Computed values

With DFT (PBE), we obtain for rock-salt SnSe (Fm-3m) (-1.2% biaxial strain in the (110) plane) a lowest optical phonon at the zone centre (negative if imaginary) of -29.32 cm⁻¹.

Calculations on Cd4ZnSe5 (I-4m2) (under uniaxial strain of +1.6% in the [001] direction) with DFT (PBEsol) yield an electron effective mass of 0.05 electron masses.

With DFT (PBE), we obtain for CaVPd (Pbcm) a lattice constant a of 5.930 Å, a lattice constant b of 8.291 Å and a lattice constant c of 5.157 Å.

With PET-OMat-S (machine-learned potential), we obtain for CrNiF4 (Cmmm) (remark: not the ground state) a lowest optical phonon at the zone centre (negative if imaginary) of -266.9 cm⁻¹.

With RPBE, we obtain for KHgCl3 (Pm-3m) (under 0.5 GPa) a volume of 31.5 Å³ per atom.

With MACE-MPA-0 (machine-learned potential), we obtain for La2RuAlO6 (P4/mmm) a volume of 11.9 Å³ per atom.

With DFT (PBE), we obtain for Ga2AlNAs2 (Pm) an elastic Debye temperature of 381.6 K.

With r2SCAN+rVV10, we obtain for RbVCrO6 (Imma) (under 4 GPa) a volume of 12.5 Å³ per atom.

With SevenNet-l3i5 (machine-learned potential), we obtain for Ba3HfSn2O9 (P-3m1) a volume of 14.7 Å³ per atom.

With DFT (PBEsol), we obtain for Mg4S2SeTe (P3m1) a formation energy of -1.18 eV per atom.

With r2SCAN+rVV10, we obtain for Mn3SeO6 (R3) (remark: doubtful: it includes the strain energy of another functional's geometry) a formation energy of -1.61 eV per atom.

With DFT-LDA, we obtain for MgFeO2 (Pmmm) (+1% (001) biaxial strain) a theoretical band gap of 0.00 eV.

Calculations on RbMg2AsSe (I-4m2) (-1.5% (001) biaxial strain) with DFT (r2SCAN) yield an energy relative to the unstrained cell of 3.593 meV/atom and a mean in-plane stress, positive in tension of -1.206 GPa.

With optB88-vdW, we obtain for CoPd3Ge2Si2 (Pm) (under 3 GPa) a theoretical band gap of 0.00 eV.

Calculations on La3BiO4Cl4 (I4mm) with MACE-MPA-0 (machine-learned potential) yield a shear modulus (Hill average) of 24.09 GPa, a Young's modulus (Hill average) of 63.67 GPa, an elastic constant C11 of 136.0 GPa, an elastic constant C12 of 44.66 GPa, an elastic constant C13 of 45.55 GPa and an elastic constant C33 of 53.75 GPa.

Calculations on vacancy-ordered double perovskite Rb2PtBr6 (Fm-3m) with DFT (PBE) yield an electron effective mass of 0.57 electron masses.

Calculations on Ta2TiC3 (Immm) with DFT (r2SCAN) yield a theoretical band gap of 0.00 eV.

Calculations on In3GaSe4 (P3m1) (applied [1-100]–[0001] shear of +3.6%) with PBE+D3(BJ) yield a mean distance to the nearest neighbour of 2.615 Å, a shortest distance from In to its first shell of neighbours of 2.626 Å and a longest distance from In to its first shell of neighbours of 2.787 Å.

With SevenNet-0 (machine-learned potential), we obtain for Hf3SiO8 (P2/m) (at 12 GPa) a volume of 10.9 Å³ per atom.

Calculations on TiMo2C3 (P-6m2) with DFT (PBEsol) yield a density of states within about 0.4 eV of the Fermi level of 0.453 states/eV per atom.

With optB88-vdW, we obtain for NbMoS4 (P-3m1) (+0.8% (0001) biaxial strain) a theoretical band gap of 0.00 eV.

With DFT (r2SCAN), we obtain for Ba3CaSb2O (P4/mmm) (remark: doubtful) a density of states within about 0.2 eV of the Fermi level of 0.086 states/eV per atom.

With DFT (PBE), we obtain for Na3Co4Si4 (I-43m) a formation energy of -0.20 eV per atom.

Calculations on NaInO2 (R-3m) (+2.4% (0001) biaxial strain) with revPBE+D3 yield an energy relative to the unstrained cell of 10.22 meV/atom and a mean in-plane stress, positive in tension of 5.013 GPa.

Calculations on Ti3PtSi4 (Pm) with DFT (PBE) yield a density of states within about 0.2 eV of the Fermi level of 0.631 states/eV per atom.

Calculations on SiMoN2Br4 (Amm2) with rev-vdW-DF2 yield a density of 3.162 g/cm³, a mean distance to the nearest neighbour of 2.014 Å, a lattice constant a of 5.675 Å, a lattice constant b of 12.28 Å, a lattice constant c of 7.110 Å and a mean distance from the Br site to its first shell of neighbours of 2.305 Å.

Calculations on NbVSi4 (F222) (under 2.5 GPa) with r2SCAN+rVV10 yield a density of states within about 0.2 eV of the Fermi level of 0.363 states/eV per atom.

With DFT (PBEsol), we obtain for SbTaO4 (Cmmm) an electron effective mass of 0.45 electron masses.

Calculations on K3CrF7 (P4/mbm) (-1.5% uniaxial strain along [100]) with revPBE yield a largest spin moment on one atom of 1.852 μB.

Calculations on a freestanding sheet of PbTl2GeTe2 (uniaxial ε = -2.4% along the shortest lattice translation) with DFT (PBE) (remark: doubtful) yield a density of states within about 0.2 eV of the Fermi level of 0.034 states/eV per atom.

With LAK, we obtain for YScTaNbO8 (P2) (uniaxially strained by -3.6% along [001], zero transverse strain) an electron effective mass of 2.21 electron masses.

Calculations on Na7Mn2Sb5 (P2_1/m) with DFT (PBE) yield a volume of 27.0 Å³ per atom.